First-principles data

With ωB97M-V//r²SCAN+rVV10, we obtain for CF₂ precursor or reactant on an unpassivated β-Ga₂O₃(010) surface (coverage 0.73 per nm², intact) (remark: not checked against measurements; the surface is metastable, as it has a lower form; at best metastable, as a reacted form is lower in r2SCAN+rVV10; a bond of the surface opens) an adsorption energy (negative if bound) of -2.47 eV.
Calculations on CH3CCH adsorbed on Si-terminated NiSi2(111) with optB88-vdW//rev-vdW-DF2 (remark: the same calculation in rev-vdW-DF2 missed its lab check) yield an adsorption energy (negative if bound) of -1.76 eV and a formation energy (against CH4(g) and H2(g)) of 3.01 eV.
Calculations on SiH₄ on Cl-precovered Mo(110) (8.9 Cl/nm²) (1.12 nm² cell) with RPBE//rev-vdW-DF2 (remark: the same calculation in rev-vdW-DF2 missed its lab check on clean surfaces; an adsorbed state may be short-lived; it may split as it lands) yield an adsorption energy (negative if bound) of 0.11 eV.
With optB88-vdW//rev-vdW-DF2, we obtain for PF₃ adspecies on the Si termination of CoSi₂(111) (remark: the same calculation in rev-vdW-DF2 missed its lab check) an adsorption energy (negative if bound) of -1.18 eV and a formation energy (against HF(g), PH3(g) and H2(g)) of -2.72 eV.
With r²SCAN+rVV10//rev-vdW-DF2, we obtain for HF on Pt(111) (remark: the same calculation in rev-vdW-DF2 missed its lab check) an adsorption energy (negative if bound) of -0.24 eV.
Calculations on SiHI₃ adsorbed on the Co/Si-terminated CoSi(100) surface with RPBE//rev-vdW-DF2 (remark: the same calculation in rev-vdW-DF2 missed its lab check; an adsorbate has partly split; some starts fell apart, so it may be short-lived) yield an adsorption energy (negative if bound) of -1.23 eV and a formation energy (against HI(g), SiH4(g) and H2(g)) of -3.04 eV.
Calculations on Mo/N-terminated β-Mo₂N(001) with adsorbed CH₃F with rev-vdW-DF2 (remark: this method missed its lab check) yield an adsorption energy (negative if bound) of -0.48 eV and a formation energy (against CH4(g), HF(g) and H2(g)) of 0.63 eV.
Calculations on MeSO3H adsorbed on Si(100)-(2×1), with one H on each dimer atom (coverage 0.85 per nm², intact) with ωB97M-V//r²SCAN+rVV10 (remark: not checked against measurements) yield an adsorption energy (negative if bound) of -0.49 eV.